First-principles data

crystal	symmetry	theory	energy of the lowest non-ferromagnetic order relative to the ferromagnetic state [meV per magnetic atom]
Ti5SnN2	Cmmm	r2SCAN meta-GGA	-28